DFT results

According to r2SCAN+U, the (101) facet of tetragonal Mn2SiO4 (space group I-42d) has a surface energy of 1.11 J/m².